Calculated properties

GaAs (gallium arsenide), Ga-site Pd (PdGa)
functional: DD-RSH-CAM
dNN(Pd–As) at q = -2: 2.40 angstrom
off-center displacement of Pd (charge state -2): 0.03 angstrom